SnCdSbP (I2_12_12_1) | derived from HSE06, and from the study of doping limits (r2SCAN+rVV10, against HSE06's band edges) | Fermi energy range ΔE_F between the two doping limits: 0.97 eV
Ga2In6PtO8 (Fm-3m) | derived from HSE06, and from the study of doping limits (r2SCAN, against HSE06's band edges) | Fermi energy range ΔE_F between the two doping limits: 1.95 eV
Sr3B2O6 (R-3c) | derived from HSE06, and from the study of doping limits (r2SCAN+rVV10, against HSE06's band edges) | Fermi energy range ΔE_F between the two doping limits: 5.21 eV
ZnCu2SiTe2S2 (Fmm2) | derived from HSE06, and from the study of doping limits (r2SCAN+rVV10, against HSE06's band edges) | Fermi energy range ΔE_F between the two doping limits: 0.50 eV
GaCuTeS (Cc) | derived from HSE06, and from the study of doping limits (r2SCAN, against HSE06's band edges) | Fermi energy range ΔE_F between the two doping limits: 1.21 eV
CuHgInTe3 (C2221) | derived from HSE06, and from the study of doping limits (r2SCAN+rVV10, against HSE06's band edges) | Fermi energy range ΔE_F between the two doping limits: 0.49 eV
monoclinic double perovskite MoCaSr2O6 | derived from HSE06, and from the study of doping limits (r2SCAN, against HSE06's band edges) | Fermi energy range ΔE_F between the two doping limits: 2.63 eV
CdZn3O4 (P3m1) | derived from HSE06, and from the study of doping limits (r2SCAN, against HSE06's band edges) | Fermi energy range ΔE_F between the two doping limits: 3.13 eV
Cd2SbI (I-42d) | derived from HSE06, and from the study of doping limits (r2SCAN+rVV10, against HSE06's band edges) | Fermi energy range ΔE_F between the two doping limits: 0.90 eV
Cu2AgSbS4 (I-42m) | derived from HSE06, and from the study of doping limits (r2SCAN, against HSE06's band edges) | Fermi energy range ΔE_F between the two doping limits: 1.40 eV
CdInON (Pca21) | derived from HSE06, and from the study of doping limits (r2SCAN, against HSE06's band edges) | Fermi energy range ΔE_F between the two doping limits: 0.21 eV
Sc3O4Br (Cmcm) | derived from HSE06, and from the study of doping limits (r2SCAN, against HSE06's band edges) | Fermi energy range ΔE_F between the two doping limits: 4.91 eV